[r2SCAN+rVV10] K6CdTe4 (P63mc): static dielectric constant κ = 7.1
[DFT (PBE)] Zr6MoPb2 (P-62m, hexagonal): ΔH_f = -0.15 eV per atom
[r2SCAN meta-GGA] As8O11 (P1, triclinic): atomic volume = 16.9 Å³/atom
[r2SCAN+rVV10, averaged at 300 K] ordered CrSeI0.5Br0.5 (Ama2, orthorhombic): avg. m_h* = 0.31 m0
[r2SCAN meta-GGA] La3NiN (Pnma, orthorhombic): net spin moment = 0.00 Bohr magnetons per atom
[r2SCANh] La3Ga (Pm-3m, cubic): calculated E_gap = 0.00 eV [lab value: band gap 0 eV (Cu3Au type, a metal, no gap)]
[PBEsol, quasi-harmonic to first order] Rb2Mo3As3 (P-6m2, hexagonal): α_L (directional mean, 300 K, PBEsol) = 18.6 ppm/°C, average Grüneisen parameter at 300 K (PBEsol) = 1.17, (∂P/∂T)_V at 300 K from PBEsol = 1.80 MPa/K
[r2SCAN meta-GGA] perovskite LiNiH3: electron-phonon resistivity at 300 K = 3.6 μΩ-cm
[r2SCAN with independent particles and vdW-DF-cx's gap, at long wavelengths] RaHgTeS (Cmc2_1, orthorhombic): IPA birefringence Δn(0) in the static limit = 0.439, independent-particle refractive index in the long-wavelength limit = 3.01
[r2SCAN meta-GGA] BH (Fmmm): logarithmically averaged phonon energy ħω_log = 52.6 meV, electron–phonon coupling constant times mean square phonon energy in r2SCAN = 1709 meV²
[r2SCAN meta-GGA] CsAu2Zn (R-3m, rhombohedral): ΔH_f = -0.29 eV per atom
[r2SCAN meta-GGA] Cs4BaSb2 (R3m, rhombohedral): ΔH_f = -0.66 eV per atom